When the gas-phase protolysis Ta(CH3O)4(OH) + H2O → Ta(CH3O)3(OH)2 + CH3OH is calculated with ωB97X-D3(BJ), the length of the newly formed Ta–O bond in the first product is 1.94 Å, the Mayer bond index for the Ta-O bond formed in the first product is 1.09, the q_Hirshfeld(Ta) in product 1 is 0.87 e, the interatomic distance R(H-O) of the newly created bond in the second product is 0.96 Å and the H–O Mayer bond order in the second product (new bond) is 0.98.